First-principles data

Crystal & Space group & Functional & Remark & Result \\
\hline
Ca2SnF8 & No. 12 & HSE06 & - & calculated Eg 7.2 eV \\
La2IrTe & No. 166 & PBEsol & - & density of states within about 0.2 eV of the Fermi energy 0.604 states/eV per atom; mean Fermi velocity ⟨vF⟩ 4.507 10⁵ m/s \\
Pt2Rh3Au4 & No. 42 & BEEF-vdW & - & ΔHf 0.1 eV atom⁻¹ \\
Ta2GaC & No. 166 & r2SCAN+D3(BJ) & - & calculated Eg 0.0 eV \\
YSc2In3Se6 & No. 12 & LDA & doubtful: the gap is so narrow that the bands may be inverted & effective mass of electrons 0.72 mₑ \\
Cs4Au2PAs & Amm2 & PBEsol & - & average volume per atom 34 A^3/atom \\
Mn2CuGe & No. 123 & r²SCAN & - & lowest ω_opt(Γ) (< 0 if imaginary) 153.8 1/cm \\
CsRbSb2STe3 & No. 1 & AK13 & - & mh* (harmonic average over directions) 2.313 mₑ \\